| compound | symmetry | system | functional | remark | result |
|---|---|---|---|---|---|
| LaMnO3 | Pm-3m | at 3 GPa | LDA | - | total magnetic moment per atom 0.7 Bohr magnetons per atom |
| Li₂MnSiO₄ | Fmm2 | (100) biaxial strain, ε = +1% | r2SCAN | - | calculated E_gap 2.6 eV |
| SnSi₂ | I4/mmm | at a pressure of 3 GPa | GFN1-xTB (tight binding) | - | ΔH relative to Imma 22.92 meV/atom |
| Pt4GeSi3 | R3m | - | vdW-DF-C09 | - | volume 15 Å3/atom |
| InBPSb | R3m | - | PET-OMat-S (machine-learned potential) | - | compression modulus 68 GPa |
| Tl₂ClI | Amm2 | - | r²SCAN+rVV10 | - | volume 35 Å3/atom |
| Hg2Zn5S6Se | R3m | -2.25% biaxial strain in the (0001) plane | PBEsol | - | calculated E_gap 0.0 eV |
| MgBeSe₂ | P6₃mc | - | PBEsol+D3(BJ) | - | mh* (harmonic average over directions) 0.527 m_0 |
| Cr₉GaGeSi | Pmm2 | - | PBE | - | volume 12 Å3/atom |
| antifluorite Li₂Te | - | - | PBE+D2 | - | min. optical phonon freq. at Γ (imag. as negative) 339.4 cm-1; direction-averaged optical dielectric constant 5.016; directionally averaged long-wavelength refractive index 2.240; ne − no 0.000 |
| Nb₂O₅ | Pmmn | - | AM05 | - | mh* (harmonic average over directions) 1.989 m_0 |
| CoNi3Si4 | Pmc21 | +1.6% biaxial strain in the (001) plane | GFN1-xTB (tight binding) | doubtful: it relaxed to a cell whose proportions differ from the given one's by over 8% | volume 14 Å3/atom |
| ZrNbCN | P4mm | uniaxial strain ε = +1.5% along [001] | PBE | - | unit-cell parameter a 3.212 Å; c 18.45 Å; crystallographic density Dx 7.332 g/cc; mean NN distance 2.260 Å; min. Nb–1NN distance 2.223 Å; longest Nb bond length in the first coordination shell 2.392 Å |
| CoCu | P6₃/mmc | (0001) biaxial strain, ε = +0.5% | PBEsol | - | total magnetic moment per atom 0.8 Bohr magnetons per atom |
| Hf₃ZrO₈ | Pmm2 | - | PBEsol | doubtful | mh* (harmonic average over directions) 1.256 m_0 |
| MgZn₃Te₄ | Cm | - | PBE | - | mh* (harmonic average over directions) 0.258 m_0 |